Crystal; Space group; Theory; Bulk modulus K [GPa]
Mg2HoS3; P-3m1; r2SCAN+rVV10; 89